Computed values

Formula & System & Functional & Remark & Barrier height ΔE‡ relative to the infinitely separated molecule and glass [eV] & Barrier to reaction from the molecule's energetically most favourable state beside the bond [eV] \\
\hline
amorphous SiO2 & reaction Si-O + H2 → Si-H + H-O of one molecule with one Si-O bond, at one 1.63 Å bond picked as typical, with the attacked Si bonded to 4 O, and the leaving O to 2 Si at an angle of 142° to the bond & r2SCAN on r2SCAN+rVV10 geometries & barely checked against measurements; a learned potential made the glass; probably about 0.2 eV too low, to judge by coupled cluster on molecules & 2.78 & 2.82 \\